Calculated properties

Task: estimate the MACE-MPA-0 (machine-learned potential) result for SrZnSi [P63/mmc].
Answer: volume 24.3 Å³ per atom

Q: What does PBEsol give for B2 FeSi (-1% biaxial strain in the (110) plane)?
A: The lowest optical phonon at the zone centre (negative if imaginary) is 313.2 cm⁻¹.

Q: What does BEEF-vdW give for Pb5S3Se2 [R-3m, rhombohedral] (-3% uniaxial strain along [0001])?
A: The energy relative to the unstrained cell is 3.969 meV/atom and the uniaxial stress, positive in tension is -1.397 GPa.

Q: What does r2SCAN give for CdGeN2 [I-42d, tetragonal]?
A: The volume is 13.1 Å³ per atom.